Computed values

Calculations on a Ga atom (bonded to 4 O at 1.79 to 1.88 Å) in InGaZnO4 quenched into the amorphous state at 3 K ps⁻¹ (quenched, defect-free, sample ID 8) with r2SCAN with semicore states (remark: such values missed their lab check; a learned potential made the glass; the sign means little, as η is near 1) yield a quadrupole coupling C_Q of ⁷¹Ga of -26.0 MHz.